According to PBEsol on HSE06 geometries, the (N_O + v_O) complex in monoclinic ZrO2 [P2_1/c, No. 14] (charge 0, spin 1/2, on the O site with 4 Zr at a mean 2.21 Å and the O site with 3 Zr at a mean 2.09 Å, about C1 symmetry, nucleus: Zr with 7 O at 2.06 to 2.28 Å, 3.39 Å from the atom with the most spin) (remark: hardly checked against measurements for such a metal; the orbital term is left out, and may be large; the isotropic part lacks core polarization) has a Zr-91 spin-dipolar hyperfine constant A_dip (A∥ = A_iso + 2A_dip) of -0.43 MHz.